DFT results

a-SiO₂ (4.1 OH/nm²), reaction O-H* + Ru(tmm)(CO)3 → O-Ru(CO)3(tmm·H)* (Ru(tmm)(CO)3 = tricarbonyl(trimethylenemethane)ruthenium) at a full inhibitor layer of benzotriazole (bound by benzotriazole + OH* → C6H4N3* + H2O; 2.1 per nm²), cell footprint 1.45 nm², gas pressure set to 10 Pa by transition-state theory on ωB97M-V//r²SCAN+rVV10 (remark: not checked against measurements; one patch of a glass that a learned potential made; the slab has a lower form; with estimated vibrations) -> log10 of the forward rate constant from the adsorbed state (s⁻¹) at 250 °C -1.0